First-principles data

Compound; Space group; System; Functional; Computed Eg (direct) [eV]
ordered Hf0.25Zr0.25Ti0.5O2; Pm, no. 6; -2% [001] uniaxial strain; GLLB-SC; 6.035